GGA-PBE predicts that In2AlPAs2 [I-4m2, no. 119] has an a-axis lattice constant of 4.209 angstrom, a cell length c of 17.87 angstrom, a density ρ of 4.590 g/cm^3 and an average nearest-neighbour interatomic distance of 2.542 angstrom.
PBE+D3(BJ) predicts that ordered RuCl2.5Br0.5 [Amm2, no. 38] (+1.5% biaxial strain in the (001) plane) has an a-axis lattice constant of 5.739 angstrom, a unit cell dimension b of 10.69 angstrom, a cell length c of 6.147 angstrom, a density ρ of 4.046 g/cm^3, an average nearest-neighbour interatomic distance of 2.377 angstrom and a shortest Br–neighbor distance in the first coordination shell of 2.484 angstrom.
GGA-PBEsol gives Rb2Cu2Cl3Br3 [Cm] (+1% uniaxial strain along [100]) an a-axis lattice constant of 12.27 angstrom, a unit cell dimension b of 6.857 angstrom, a cell length c of 6.135 angstrom, a density ρ of 4.145 g/cm^3, an average nearest-neighbour interatomic distance of 2.571 angstrom and a shortest Cl–neighbor distance in the first coordination shell of 2.307 angstrom.
PBE+D3(BJ) gives WMoS2Te2 [P3m1, no. 156] (-3% biaxial strain in the (0001) plane) an a-axis lattice constant of 3.214 angstrom, a cell length c of 26.12 angstrom, a density ρ of 8.516 g/cm^3, an average nearest-neighbour interatomic distance of 2.526 angstrom, a shortest S–neighbor distance in the first coordination shell of 2.393 angstrom and a maximum first-shell bond length around sulfur of 2.420 angstrom.